Computed values

We ran HSE on Y-for-N substitution in a suspended h-BN monolayer (remark: the same atoms are lower as another defect; the conduction band edge is a weakly bound state; such values missed their lab check) and found that its transition level below conduction band (+1/0) is 3.50 eV. We ran HSE06 (relaxed in HSE06) on interstitial O in amorphous InGaZnO4 (at a site where it rests at charge 0 as a peroxide ion, with O bonded to Zn at 1.94 Å, In at 2.19 Å, and O bonded to In at 2.16 Å, In at 2.20 Å, In at 2.30 Å) (remark: a learned potential made the glass; not checked against measurements, and a related check on crystals missed; one site in one model) and found that its transition level below conduction band (0/-1) is 0.47 eV, its transition level below conduction band (-1/-2) is 1.02 eV, its transition level above valence band (0/-2) is 1.89 eV, its transition level above valence band (0/-1) is 2.17 eV and its transition level above valence band (-1/-2) is 1.62 eV. We ran HSE on nitrogen substituting for oxygen in amorphous gallium zinc oxide with Ga:Zn = 1:5 (O site, originally CN = 3 with r(O–Ga) = 1.80, 1.82 Å and r(O–Zn) = 1.96 Å) (remark: a learned potential made the glass; not checked against measurements, and a related check on crystals missed; the RPA puts such levels lower in energy; one site in one model; includes a lasting rearrangement of the glass) and found that its transition level below conduction band (+1/-1) is 1.17 eV. When oxygen interstitial in a-In2O3 (site where the 0 charge state forms a peroxide anion, one O coordinated to three In at 2.23, 2.31 and 2.49 Å, the other to two In at 2.16 and 2.43 Å) is calculated with DD-PBE0 (remark: a learned potential made the glass; not checked against measurements, and a related check on crystals missed; one site in one model), the transition level below conduction band (0/-2) is 0.70 eV and the transition level above valence band (0/-2) is 1.85 eV. We ran HSE06 (relaxed in HSE06) on fluorine substituting for oxygen in amorphous indium gallium oxide with In:Ga = 2:1 (oxygen position formerly bound to one gallium (1.90 Å) and three indium atoms (2.14, 2.20, 2.43 Å)) (remark: a learned potential made the glass; not checked against measurements; one site in one model; includes a lasting rearrangement of the glass) and found that its transition level below conduction band (+1/-1) is -1.72 eV. We ran r²SCAN on interstitial O in a non-crystalline In-Ga-Zn mixed oxide (In:Ga:Zn = 1:1:2 by moles of metal) (site relaxing to a peroxide at q = 0, d(O–Zn) = 1.96 Å and d(O–In) = 2.16 Å on the first O, d(O–Zn) = 2.00, 2.25 Å on the second) (remark: a learned potential made the glass; not checked against measurements, and a related check on crystals missed; a single hole may be bound too weakly; one site in one model) and found that its transition level below conduction band (0/-1) is 0.45 eV, its transition level below conduction band (-1/-2) is 0.85 eV, its transition level above valence band (0/-1) is 0.98 eV and its transition level above valence band (-1/-2) is 0.57 eV. When N on O's site in amorphous In-Zn oxide (In:Zn = 1:2) (at an O site originally bonded to Zn at 1.96 Å, In at 2.22 Å, In at 2.23 Å, In at 2.26 Å) is calculated with HSE06 (relaxed in HSE06) (remark: a learned potential made the glass; not checked against measurements, and a related check on crystals missed; one site in one model), the transition level below conduction band (+1/0) is 0.86 eV, the transition level below conduction band (0/-1) is 0.90 eV, the transition level above valence band (+1/-1) is 1.16 eV, the transition level above valence band (+1/0) is 1.18 eV and the transition level above valence band (0/-1) is 1.13 eV. We ran r²SCAN on interstitial O in a non-crystalline In-Ga-Zn mixed oxide (In:Ga:Zn = 2:1:2 by moles of metal) (at a site where it rests at charge 0 as a peroxide ion, with O bonded to Ga at 1.93 Å, In at 2.32 Å, In at 2.50 Å, and O bonded to Ga at 1.99 Å, Zn at 2.05 Å) (remark: a learned potential made the glass; not checked against measurements, and a related check on crystals missed; the RPA puts such levels lower in energy; one site in one model; includes a lasting rearrangement of the glass) and found that its transition level below conduction band (0/-2) is 0.55 eV. We ran HISS on Cl occupying the oxygen site in a-Ga2O3 (averaged across sites) (remark: a learned potential made the glass; not checked against measurements) and found that its transition level below conduction band (+1/-1) is 0.41 eV. We ran r²SCAN on vacant O site in amorphous In–Ga oxide (In:Ga = 1:1) (180-atom cell, configuration 4) (remark: a learned potential made the glass; not checked against measurements; the RPA puts such levels lower in energy; corrected for the glass's own relaxation) and found that its transition level below conduction band (+2/0, between each charge's most stable site) is -0.26 eV. When the N_O defect in a-In-Ga-Zn-O with a cation ratio of In:Ga:Zn = 2:3:1 (O site originally coordinated by Ga (1.83 Å) and two In (2.01 and 2.33 Å)) is calculated with HSE (remark: a learned potential made the glass; not checked against measurements, and a related check on crystals missed; a single hole may be bound too weakly; one site in one model), the transition level below conduction band (+1/0) is 1.29 eV, the transition level below conduction band (0/-1) is 1.00 eV, the transition level above valence band (+1/0) is 1.54 eV and the transition level above valence band (0/-1) is 1.83 eV. We ran HSE on interstitial O in a non-crystalline In-Ga-Zn mixed oxide (In:Ga:Zn = 4:1:1 by moles of metal) (at a site where it rests at charge 0 as a peroxide ion, with O bonded to In at 2.12 Å, Ga at 2.18 Å, and O bonded to Zn at 1.97 Å, In at 2.12 Å) (remark: a learned potential made the glass; not checked against measurements, and a related check on crystals missed; a single hole may be bound too weakly; one site in one model; includes a lasting rearrangement of the glass; a lower form of another sort isn't counted) and found that its transition level below conduction band (0/-1) is 0.75 eV, its transition level below conduction band (-1/-2) is 1.44 eV, its transition level above valence band (0/-1) is 1.47 eV and its transition level above valence band (-1/-2) is 0.77 eV. When O_i in a-In-Zn-O (In:Zn = 5:1) (site geometry at q = 0: peroxide, O(1)–In 2.26, 2.33 Å, O(2)–Zn 2.06 Å, O(2)–In 2.29, 2.36 Å) is calculated with HSE (remark: a learned potential made the glass; not checked against measurements, and a related check on crystals missed; the RPA puts such levels lower in energy; one site in one model), the transition level below conduction band (0/-2) is 0.40 eV. We ran HISS on an interstitial O2 molecule in amorphous In-Ga-Zn oxide (In:Ga:Zn = 4:2:3) (at a site beside a void where it rests at charge 0 as a triplet O2 molecule, with O bonded to no metal, and O bonded to In at 2.59 Å) (remark: a learned potential made the glass; not checked against measurements, and a related check on crystals missed; one site in one model) and found that its transition level below conduction band (0/-2) is 0.91 eV. We ran HISS on O_i in a-In-Ga-O (In:Ga = 1:2) (peroxide-type site, coordination in charge state 0: O_a (Ga 1.95 Å, In 2.18 Å), O_b (In 2.14 Å, In 2.15 Å)) (remark: a learned potential made the glass; not checked against measurements, and a related check on crystals missed; a single hole may be bound too weakly; one site in one model; includes a lasting rearrangement of the glass) and found that its transition level below conduction band (0/-1) is 0.65 eV, its transition level below conduction band (-1/-2) is 2.03 eV, its transition level above valence band (0/-1) is 3.35 eV and its transition level above valence band (-1/-2) is 1.98 eV. When O_i in a-In-Ga-O (In:Ga = 1:5) (site hosting a peroxo group at defect charge 0, one O having Ga neighbors at 1.85 and 2.34 Å, its partner Ga at 1.96 Å and In at 2.18 Å) is calculated with HSE (remark: a learned potential made the glass; not checked against measurements, and a related check on crystals missed; a single hole may be bound too weakly; one site in one model; includes a lasting rearrangement of the glass), the transition level below conduction band (0/-1) is 1.18 eV, the transition level below conduction band (-1/-2) is 1.81 eV, the transition level above valence band (0/-1) is 2.09 eV and the transition level above valence band (-1/-2) is 1.45 eV. We ran HSE06 (relaxed in HSE06) on an interstitial O2 molecule in amorphous In-Ga-Zn oxide (In:Ga:Zn = 3:1:2) (at a site beside a void where it rests at charge 0 as a triplet O2 molecule, with O bonded to no metal, and O bonded to no metal) (remark: a learned potential made the glass; not checked against measurements, and a related check on crystals missed; one site in one model; includes a lasting rearrangement of the glass) and found that its transition level below conduction band (0/-2) is 0.75 eV, its transition level below conduction band (0/-1) is 1.22 eV and its transition level below conduction band (-1/-2) is 0.29 eV. When nitrogen substituting for oxygen in amorphous gallium zinc oxide with Ga:Zn = 5:1 (at an O site with original Ga–O bond lengths of 1.86, 1.89 and 1.98 Å) is calculated with r²SCAN (remark: a learned potential made the glass; not checked against measurements, and a related check on crystals missed; a single hole may be bound too weakly; one site in one model; may include the glass's own relaxation), the transition level below conduction band (+1/0) is 1.81 eV, the transition level below conduction band (0/-1) is 1.27 eV, the transition level above valence band (+1/0) is 0.35 eV and the transition level above valence band (0/-1) is 0.89 eV. We ran HSE on fluorine substituting for oxygen in amorphous indium zinc oxide with In:Zn = 1:3 (at an O site with original bond lengths of 1.95, 1.99 and 2.04 Å (Zn–O) and 2.08 Å (In–O)) (remark: a learned potential made the glass; not checked against measurements; one site in one model; may include the glass's own relaxation; the ion has left its site, so it's more like an interstitial near a neutral vacancy) and found that its transition level below conduction band (+1/-1) is -0.62 eV. When nitrogen substituting for oxygen in amorphous indium gallium oxide with In:Ga = 3:1 (O site originally coordinated by four In atoms at 2.13, 2.21, 2.31 and 2.64 Å) is calculated with HSE06 (relaxed in HSE06) (remark: a learned potential made the glass; not checked against measurements, and a related check on crystals missed; the RPA puts such levels lower in energy; one site in one model), the transition level below conduction band (+1/-1) is 0.52 eV. We ran r²SCAN on N on O's site in amorphous In-Ga-Zn oxide (In:Ga:Zn = 1:2:1) (at an O site originally bonded to Zn at 1.99 Å, In at 2.16 Å, Ga at 2.18 Å, In at 2.23 Å) (remark: a learned potential made the glass; not checked against measurements, and a related check on crystals missed; a single hole may be bound too weakly; one site in one model; the holes would rather be in the valence band) and found that its transition level below conduction band (+1/0) is 1.86 eV and its transition level above valence band (+1/0) is -0.29 eV.